Task: estimate the RPBE ΔSCF on r2SCAN+rVV10 geometries result for a surface Mo atom (bonded to 2 O and 10 Mo, and to Cl of the adsorbate; 1.1 Å below the adsorbate-free surface's top heavy atom; one of 2 alike) beside reacted Cl2 (split into 2 × Cl (on Mo)) on Mo(110), with half a layer of O in threefold hollows (2×1) (coverage 0.89 per nm²) (remark: other products may be lower).
Answer: molybdenum 3d5/2 electron binding energy below the Fermi level after calibration against a single experimental peak 228.30 eV and ΔBE(Mo 3d5/2) vs. the substrate peak 0.40 eV